Task: estimate the SevenNet-0 (machine-learned potential) result for Na2TaNbO6 in R-3.
Answer: ΔH$_f$ -2.56 eV/atom

Q: What does DFT (PBE) give for Ca3Hg2 in P4/mbm (remark: without LO-TO splitting)?
A: The top zone-centre optical mode is 161 cm^-1.

Task: estimate the DFT (PBEsol) result for skutterudite IrP$_3$.
Answer: Voigt–Reuss–Hill shear modulus 118.1 GPa, Hill Young's modulus E$_H$ 292.4 GPa, elastic stiffness c11 347.2 GPa, elastic stiffness c12 104.6 GPa, elastic stiffness c44 116.1 GPa and ν$_{VRH}$ 0.237

Q: What does PET-OMat-S (machine-learned potential) give for ordered Ta$_{0.5}$Nb$_{0.5}$C in P4/mmm (remark: without LO-TO splitting)?
A: The top zone-centre optical mode is 573 cm^-1.

Task: estimate the MACE-MPA-0 (machine-learned potential) result for Pb$_2$BiTaO$_6$ in P4/mmm.
Answer: wavenumber of the lowest-lying optical phonon at the Brillouin zone centre (negative if imaginary) -248.4 cm^-1

Task: estimate the HSE06@PBE result for Ga$_2$AlPAs$_2$ in I$\bar{4}$m2.
Answer: calculated band gap 2.10 eV

Task: estimate the DFT (PBEsol) result for Fe in Fm-3m (remark: doubtful).
Answer: D(E) averaged from about 0.2 eV below to about 0.2 eV above E$_F$ 1.599 states/eV per atom, avg. Fermi velocity v$_F$ 3.775 10⁵ m/s, Voigt–Reuss–Hill shear modulus 194.9 GPa, Hill Young's modulus E$_H$ 485.1 GPa, elastic stiffness c11 471.4 GPa and elastic stiffness c12 238.9 GPa
Experimentally, Fe (bcc, Im-3m) has a shear modulus of 81.6 GPa. Experimentally, Fe (α, Im-3m) has a Young's modulus of 210 GPa (293 K).

Task: estimate the PW91 result for 3C-SiC (P = 12 GPa) (remark: doubtful: it includes the strain energy of another functional's geometry).
Answer: ΔH with respect to P63mc (form 1) 0.560 meV per atom

Q: What does DFT (PBE) give for CuGaW2O8 in P2 (+1.5% biaxial strain in the (010) plane, other dimensions held)?
A: The energy relative to the unstrained structure is 4.952 meV per atom and the direction-averaged in-plane stress σ$_{ip}$ (positive for tension) is 5.054 GPa.

Q: What does DFT-LDA give for HfWO$_5$ in I4mm (cell parameters taken from TiWO$_5$)?
A: The m$_e$* is 0.39 m_0.

Task: estimate the AM05 result for orthorhombic NiGe (remark: doubtful: it includes the strain energy of another functional's geometry).
Answer: ΔH$_f$ -0.31 eV/atom

Task: estimate the RPBE result for Cr$_2$O$_3$ in R$\bar{3}$c (shear strain of +1.2% between the [11$\bar{2}$0] and [1$\bar{1}$00] directions).
Answer: maximum site-projected spin moment 2.457 μ_B
When unstrained Cr2O3 (corundum, R-3c) is measured, the ordered moment is 2.76 μB (for Cr).